1. Cs2Rb2OBr2 (I4/mmm), S substituting for O, 1 in 5: DFT-r2SCAN length of lattice vector a 5.627 Å, lattice parameter c 18.18 Å, mean distance between the dopant and its 6 nearest neighbours 3.097 Å, change in cell volume per atom 5.253 %
2. monoclinic CaLa$_{2}$NSn (P2/m, monoclinic), substitutional manganese on the tin site, site fraction 1/6: DFT-r2SCAN length of lattice vector a 4.947 Å, cell parameter along the b axis 5.100 Å, lattice parameter c 5.108 Å, mean distance between the dopant and its 12 nearest neighbours 3.548 Å, change in cell volume per atom 0.335 %
3. rhombohedral Al$_{3}$Ga$_{3}$N$_{7}$Sc (R3m, rhombohedral), substitutional carbon on the nitrogen site (site 4 of 7), doped with 3.57% carbon: DFT-r2SCAN length of lattice vector a 2.965 Å, lattice parameter c 50.91 Å, mean distance between the dopant and its 6 nearest neighbours 2.133 Å, change in cell volume per atom 0.502 %
4. La2AgCu3Al4 (P-4m2), Au substituting for Ag, 1 in 4: DFT-r2SCAN length of lattice vector a 4.306 Å, lattice parameter c 10.41 Å, mean distance between the dopant and its 4 nearest neighbours 2.534 Å, change in cell volume per atom -0.122 %
5. tetragonal Ga$_{3}$NiSr (I4mm, tetragonal), substitutional silicon on the gallium site (6-fold site), doped with 16.7% silicon: DFT-r2SCAN length of lattice vector a 4.258 Å, lattice parameter c 10.34 Å, mean distance between the dopant and its 2 nearest neighbours 2.304 Å, change in cell volume per atom -1.872 %
6. tetragonal CoCr$_{2}$O$_{4}$ (I4$_{1}$/amd, tetragonal): DFT-r2SCAN length of lattice vector a 5.885 Å, lattice parameter c 8.326 Å
7. Rb2MgCdF6 (P4/mmm): DFT-r2SCAN length of lattice vector a 5.962 Å, lattice parameter c 4.281 Å
8. TiMoGe4 (C2/m), V substituting for Ti, 1 in 6: DFT-r2SCAN length of lattice vector a 8.971 Å, cell parameter along the b axis 3.310 Å, lattice parameter c 6.682 Å, mean distance between the dopant and its 10 nearest neighbours 2.715 Å, change in cell volume per atom -0.802 %
9. cubic Cu$_{7}$LaO$_{12}$ (Im-3, cubic), substitutional zinc on the copper site (6-fold site), site fraction 1/14: DFT-r2SCAN length of lattice vector a 7.305 Å, mean distance between the dopant and its 6 nearest neighbours 2.037 Å, change in cell volume per atom 0.644 %
10. cubic Hf$_{6}$NZr$_{2}$ (Fm-3m, cubic), substitutional molybdenum on the hafnium site, site fraction 1/24: DFT-r2SCAN length of lattice vector a 8.975 Å, ⟨d$_{NN}$⟩ at the dopant site 2.182 Å, change in cell volume per atom -1.172 %
11. InAl4P2As3 (I-4m2), Zn substituting for In, 1 in 5: DFT-r2SCAN length of lattice vector a 3.986 Å, lattice parameter c 28.54 Å, mean distance between the dopant and its 4 nearest neighbours 2.447 Å, change in cell volume per atom -0.967 %
12. monoclinic Al$_{3}$As$_{6}$In$_{5}$P$_{2}$ (Cm, monoclinic): DFT-r2SCAN length of lattice vector a 27.33 Å, cell parameter along the b axis 4.161 Å, lattice parameter c 7.212 Å
13. orthorhombic O$_{7}$V$_{3}$ (Pmmn, orthorhombic), substitutional nitrogen on the oxygen site (site 1 of 3), site fraction 1/28: r2SCAN+D3(BJ) length of lattice vector a 5.379 Å, cell parameter along the b axis 10.55 Å, lattice parameter c 4.270 Å, ⟨d$_{NN}$⟩ at the dopant site 1.559 Å, change in cell volume per atom -0.097 %
14. trigonal Co$_{3}$IrRu$_{3}$ (P3m1, trigonal): DFT-PBEsol length of lattice vector a 2.640 Å, lattice parameter c 28.64 Å
15. trigonal Hf$_{3}$In$_{3}$Rh$_{2}$ (P31m, trigonal), substitutional zinc on the indium site, site fraction 1/18: DFT-r2SCAN length of lattice vector a 7.418 Å, lattice parameter c 3.273 Å, mean distance between the dopant and its 12 nearest neighbours 3.044 Å, change in cell volume per atom -0.540 %
16. SrMn2Sb2 (P-3m1), S substituting for Sb, 1 in 12: DFT-r2SCAN length of lattice vector a 4.551 Å, lattice parameter c 7.685 Å, mean distance between the dopant and its 4 nearest neighbours 2.593 Å, change in cell volume per atom -2.475 %